With PBEsol+DMFT, we obtain for VHfI6 (space group C2/m) ((0001) in-plane biaxial strain of -0.75%) a largest long-lived d-shell local moment in the paramagnetic state of 2.993 μ_B and a largest equal-time local magnetic moment of any d shell of 3.133 μ_B. Calculations on AlCoMn2 (space group F-43m) (+1% [001] uniaxial strain) with PBEsol+DMFT yield a largest long-lived d-shell local moment in the paramagnetic state of 3.153 μ_B and a largest equal-time local magnetic moment of any d shell of 3.411 μ_B. With PBEsol+DMFT, we obtain for Mg2Ni5CoC2 (space group I4/mmm) a largest long-lived d-shell local moment in the paramagnetic state of 0.430 μ_B, a largest equal-time local magnetic moment of any d shell of 1.453 μ_B and a QP mass enhancement of 1.433. Calculations on TiSc2N3 (space group Immm) with PBEsol+DMFT yield a largest long-lived d-shell local moment in the paramagnetic state of 0.067 μ_B, a largest equal-time local magnetic moment of any d shell of 1.363 μ_B and a QP mass enhancement of 1.101. Calculations on CuF3 (space group R-3c) with PBEsol+DMFT yield a largest long-lived d-shell local moment in the paramagnetic state of 1.782 μ_B and a largest equal-time local magnetic moment of any d shell of 1.833 μ_B. With PBEsol+DMFT, we obtain for Ca2CuO3 (space group Immm) (-3% uniaxial strain along [100]) a largest long-lived d-shell local moment in the paramagnetic state of 0.754 μ_B and a largest equal-time local magnetic moment of any d shell of 0.906 μ_B. With PBEsol+DMFT, we obtain for L21 Co2MnSi ((001) in-plane biaxial strain of -1%) a largest long-lived d-shell local moment in the paramagnetic state of 3.271 μ_B and a largest equal-time local magnetic moment of any d shell of 3.476 μ_B. Calculations on DyRu2P2 (space group I4/mmm) with PBEsol+DMFT yield a largest long-lived d-shell local moment in the paramagnetic state of 0.000 μ_B, a largest equal-time local magnetic moment of any d shell of 1.438 μ_B and a QP mass enhancement of 1.071. Calculations on Mo2TiWTe8 (space group Pmm2) with PBEsol+DMFT yield a largest long-lived d-shell local moment in the paramagnetic state of 0.308 μ_B, a largest equal-time local magnetic moment of any d shell of 1.830 μ_B and a QP mass enhancement of 1.156. With PBEsol+DMFT, we obtain for Ru2CuAl (space group Pmmm) a largest long-lived d-shell local moment in the paramagnetic state of 0.294 μ_B, a largest equal-time local magnetic moment of any d shell of 1.515 μ_B and a QP mass enhancement of 1.316. With PBEsol+DMFT, we obtain for ReNb2ZrS8 (space group P3m1) ((0001) in-plane biaxial strain of +1.6%) a largest long-lived d-shell local moment in the paramagnetic state of 0.307 μ_B, a largest equal-time local magnetic moment of any d shell of 1.702 μ_B and a QP mass enhancement of 1.174. Calculations on Cr2Cu2SrBaAs4 (space group C222) with PBEsol+DMFT yield a largest long-lived d-shell local moment in the paramagnetic state of 3.162 μ_B and a largest equal-time local magnetic moment of any d shell of 3.514 μ_B.